DFT results

formula	functional	remark	reaction threshold energy from thermochemistry at 0 K [eV]
gas-phase ion-pair dissociation e⁻ + SiHCl<sub>3</sub> → SiCl<sub>3</sub>⁺ + H⁻ + e⁻	r²SCAN-D4//ωB97X-D3(BJ)	not checked against measurements	10.97